Calculated properties

When a neutral Zn vacancy (site 1 of 2) in HfTiIr4Zn2 (P4/mmm) (32-atom cell, from the pure elements) is calculated with r²SCAN+SOC (remark: doubtful: it includes the strain energy of another functional's geometry), the defect formation enthalpy ΔH_f is 2.2 eV.
When a neutral S-site vacancy (site 3 of 3) in ordered MoS1.5Te0.5 (P2/m, no. 10) (24-atom cell) is calculated with r²SCAN+D3(BJ), the mean radial shift ⟨Δr⟩ of the defect's first neighbours (negative if inward) is -0.027 angstrom and the largest host-atom relaxation distance is 0.113 angstrom.